Calculated properties

When three-coordinated Si defect (2 × N, 1 × O neighbors) near the interface of Si(001) with Si4O5N2 (4.1 Å into the amorphous Si4O5N2 from interface 1, total charge 0, reaction: Si• + HCl → Si-Cl + H) is calculated with HSE06 (remark: one path at one site in one model; the released atom ends up bonded, not free; not checked against measurements), the forward barrier is 0.04 eV.

We ran RPBE on a Si dangling-bond defect with one Si-Ge and two Si-Si back bonds near the interface between nitrided SiO2 and (110)-oriented Si0.75Ge0.25 epitaxially strained to Si (0.6 Å into the Si0.75Ge0.25 from interface 1, total charge 0, reaction: Si• + H2 → Si-H + H) (remark: one path at one site in one model; the released atom ends up bonded, not free; the same calculation in HSE06 missed its lab check) and found that its forward barrier is 1.00 eV, its reverse barrier is 0.72 eV and its reaction energy (final less initial state) is 0.29 eV.

We ran HSE06 on near-interface regular oxygen atom, a-SiO2 on a-InGaZnO4, model no. 2 (0.5 Å into the amorphous InGaZnO4 from interface 2, total charge +1, reaction: O-H → H on another O, sought towards the channel's middle) (remark: one path at one site in one model; not checked against measurements) and found that its forward barrier is 0.05 eV, its reverse barrier is 0.15 eV and its reaction energy (final less initial state) is -0.10 eV.

We ran HISS on a Si dangling bond (backed by two Si and one O) near the interface of SiO2 on Si(001) (model 3) (0.7 Å into the Si from interface 2, total charge 0, reaction: Si-H → bare Si + H in a nearby bond) (remark: one path at one site in one model; the same calculation in HSE06 missed its lab check) and found that its forward barrier is 3.25 eV, its reverse barrier is 0.82 eV and its reaction energy (final less initial state) is 2.43 eV.